{"compound": "Cu2Ta2Nb2O11", "space_group": "C2/c", "method": "r2SCAN+U", "density [g/cm³]": 6.75, "energy above competing phases [meV/atom]": 27}
{"compound": "GaAlF6", "space_group": "R-3, rhombohedral", "system": "(11-20) facet", "method": "r²SCAN", "surface energy [J/m2]": 0.98}
{"compound": "Li2MgGa", "space_group": "R-3m, rhombohedral", "system": "(01-15) facet", "method": "r²SCAN", "surface energy [J/m2]": 0.67}
{"compound": "Hf4Ti2RhIr5Bi2Sb4", "space_group": "P-4m2, tetragonal", "method": "Meep, on r2SCAN with the gap of HSE06", "wire-grid extinction ratio at 365 nm [dB]": 66.2, "wire-grid transmittance at 365 nm [%]": 57}
{"compound": "Cu3GeTa2NbO11", "space_group": "C2/c, monoclinic", "method": "r2SCAN+U", "density [g/cm³]": 7.29, "energy above competing phases [meV/atom]": 45}
{"compound": "MoTc2Si", "space_group": "P4/mmm, tetragonal", "system": "(111) facet", "method": "PBEsol", "work function [eV]": 4.37}
{"compound": "MgZn7O8", "space_group": "F-43m, cubic", "method": "r²SCAN", "formation energy [eV/atom]": -1.78}
{"compound": "Mg3ScO4", "space_group": "Pm-3m, cubic", "method": "r²SCAN", "width of the clear window above the lowest plasmon [eV]": 4.49, "width of the hyperbolic range of photon energy [eV]": 0.00, "chroma C*": 110, "lightness L*": 65, "redness a*": 44, "yellowness b*": 101}